{"compound": "C₁₄H₁₅ClO₂", "space_group": "P2₁, no. 4", "method": "r2SCAN+rVV10", "H–O nearest-neighbor distance [Å]": 0.98, "C–H nearest-neighbor distance [Å]": 1.08, "C–O nearest-neighbor distance [Å]": 1.23, "C–C nearest-neighbor distance [Å]": 1.39, "C–Cl nearest-neighbor distance [Å]": 1.74}
{"compound": "O8 Rb1 Sc1 W2", "space_group": "P3̄m1, no. 164", "method": "r²SCAN", "W–O nearest-neighbor distance [Å]": 1.74, "Sc–O nearest-neighbor distance [Å]": 2.09, "Rb–O nearest-neighbor distance [Å]": 3.02}
{"compound": "ZrBi2", "space_group": "C2/m", "method": "r2SCAN+rVV10", "Zr–Bi nearest-neighbor distance [Å]": 3.07}
{"compound": "Ca2 Ir3 Pd1 Sn4", "space_group": "P4̄m2, no. 115", "method": "r²SCAN", "Ir–Sn nearest-neighbor distance [Å]": 2.59, "Pd–Sn nearest-neighbor distance [Å]": 2.64, "Ca–Sn nearest-neighbor distance [Å]": 3.41}